r²SCAN run on Ca₂O₆PmTa in #7 finished: formation energy from the elements = -3.4 eV atom⁻¹